DFT results

## Zn-Ga-Al compound Zn$_2$GaAl$_3$ (P6$_3$/mmc)
r2SCAN results
width of the energy window where the principal components of Re ε differ in sign: 0.00 eV
CIELAB chroma: 1
CIELAB lightness: 97
a* (CIE 1976 L*a*b*): -1
b*: 1
minimum plasma frequency over polarization directions: 8.53 eV